| Formula | Space group | Theory | Remark | net magnetic moment μ [Bohr magnetons per atom] |
|---|---|---|---|---|
| lithium hafnium nitride Li2HfN2 | No. 164 | r2SCAN | - | 0.00 |
| tantalum nitride Ta4N5 | No. 87 | r2SCAN+rVV10 | - | 0.00 |
| Sm2OS2 | No. 14 | HSE06 | 4f moments left out | 0.00 |
| magnesium zinc phosphide Mg2ZnP2 | No. 156 | r2SCAN | - | 0.00 |